DFT results

r2SCAN predicts that CoFS (P2/m) has a net magnetization of 0.0 μB per atom.